With DFT (LDA), we obtain for the (110) surface of fluorite CdF2 [Fm-3m] (9.4 Å film) a surface energy per unit area of 0.76 J/m².
Calculations on the (001) FeCoP surface [Pnma] (thickness t = 6.5 Å) with PET-OMat-S (machine-learned potential) yield a surface energy per unit area of 1.99 J/m².
With DFT-r2SCAN, we obtain for the (110) surface of half-Heusler HfNiSn [F-43m] (4.3 Å film) an IP of 4.26 eV.
With DFT-PBEsol, we obtain for the (010) PtNiGeSi surface [Pmc2₁] (thickness t = 17.7 Å) a vacuum work function of 4.79 eV.
Calculations on the (010) TiTaSi₄ surface [Amm2] (thickness t = 7.1 Å) with BLYP (remark: doubtful: it includes the strain energy of another functional's geometry) yield a surface energy per unit area of 1.17 J/m².
Calculations on a 2D sheet of SnPtSe₄ (biaxial strain ε_∥ = -2%) with r²SCAN+rVV10 yield a CBM depth below vacuum of 4.66 eV.
With DFT-PBE, we obtain for neutral antisite platinum on the tungsten sublattice (Pt_W) in MoPt2-type WPt₂ (27-atom host supercell) an average DOS within approximately ±0.4 eV of the Fermi level of 0.614 states/eV per atom.
Calculations on a neutral niobium vacancy (V_Nb) in K₃TaNb₂O₉ [Amm2] (30-atom host supercell) with DFT-r2SCAN yield a largest atomic spin magnetic moment of 0.683 Bohr magnetons.
With DFT-PBEsol, we obtain for the (10-10) surface of Ti [P6/mmm] (10.6 Å film) a calculated bandgap of 0.00 eV. Experimentally, bulk Ti (P63/mmc) has a band gap of 0 eV (a metal, no gap).
With MS2, we obtain for Cd4SeTe3 [R3m] a calculated largest energy gap near the Fermi level of 0.624 eV and a calculated energy of the lowest unoccupied state relative to the highest occupied state of 0.624 eV.
With MEAM (force field), we obtain for MnFeNi₂ [P4/mmm] an elastic tensor component C44 of 79.38 GPa and a Poisson's ratio ν_H in the Hill approximation of 0.326.
Calculations on a 2D sheet of diindium pentatelluride [Cmc2₁] (2L) with DFT (LDA) yield an IP of 5.07 eV.
Calculations on the (112̄0) SnGeSi surface [P3m1] (d_slab = 6.2 Å, hydrogen termination) with DFT-r2SCAN yield a calculated bandgap of 1.60 eV.
Calculations on the (010) YSc₄N₅ surface [Immm] (thickness t = 9.2 Å) with DFT-PBE yield a mean nearest-neighbor separation of 2.220 Å, a film thickness (nucleus to nucleus) of 7.131 Å and a minimum interatomic distance of 2.172 Å.
With r²SCAN+rVV10, we obtain for the (100) surface of Ni2PI [Pmn21] (7.0 Å film) (remark: doubtful: it includes the strain energy of another functional's geometry) a surface energy per unit area of 0.32 J/m².
With rev-vdW-DF2, we obtain for a neutral Sn vacancy in SnSb2S2Te2 [R3m] (28-atom cell) an average nearest-neighbor outward relaxation at the defect site of 0.124 Å and a largest displacement of a host atom of 0.131 Å.
Calculations on the (10-10) surface of KTlCl2 [P-3m1] (15.0 Å film) with DFT (LDA) yield a CBM depth below vacuum of 2.89 eV.
With AM05, we obtain for selenium at the arsenic position (Se_As) (next to 3 Ga and 1 In) in In₃GaP₂As₂ [R3m] (1 out of 8) (remark: doubtful: it includes the strain energy of another functional's geometry) a substitution energy of 0.06 eV.
With DFT-PBE, we obtain for the (112̄0) YTaC₂ surface [R3̄m] (thickness t = 8.1 Å) a vacuum work function of 3.41 eV.
With PET-MAD-S 1.6 (machine-learned potential), we obtain for neutral antisite ruthenium on the titanium sublattice (Ru_Ti) in TiNbRuMo [F4̄3m] (32-atom host supercell, chemical potentials taken from the elemental phases) a formation energy E_f of 0.32 eV.
Calculations on LiAgCl2 [R3m] with DFT-PBEsol yield a cell length a of 3.989 Å and a lattice parameter c of 19.77 Å.
Calculations on anatase titanium dioxide (+2.4% biaxial strain in the (001) plane) with DFT-PBE yield a cell length a of 3.894 Å and a lattice parameter c of 9.390 Å. Experimentally, unstrained TiO2 (anatase, I41/amd) has a = 3.785, c = 9.514 Å.
Calculations on WMoSTe₃ [P3m1] with r²SCAN+rVV10 yield a cell length a of 3.444 Å and a lattice parameter c of 13.73 Å.
With DFT-PBE, we obtain for Mg3Sn [P63/mmc] a mean atomic volume of 22.8 Å³ per atom.